Within r²SCAN+rVV10, a free-standing (001) slab of tetragonal (P42/nmc) HfO2 with 4 cation layers (Miller indices referred to a 3.6 × 3.6 × 5.2 Å cell, clean surface) (remark: not checked against measurements; it may have no barrier to the lower form; only metastable) is found to have a mean bond length in cation plane 1 from each surface, averaged over both sides of 2.038 Å and a mean bond length in cation plane 2 from each surface, averaged over both sides of 2.092 Å. a free-standing (110) slab of tetragonal (P42/nmc) ZrO2 with 8 cation layers (Miller indices referred to a 3.6 × 3.6 × 5.2 Å cell, clean surface) was studied in r²SCAN+rVV10 (remark: not checked against measurements; it may have no barrier to the lower form; only metastable), where its mean bond length in cation plane 1 from each surface, averaged over both sides equals 2.077 Å, its mean bond length in cation plane 2 from each surface, averaged over both sides equals 2.152 Å, its mean bond length in cation plane 3 from each surface, averaged over both sides equals 2.166 Å and its mean bond length in cation plane 4 from each surface, averaged over both sides equals 2.157 Å.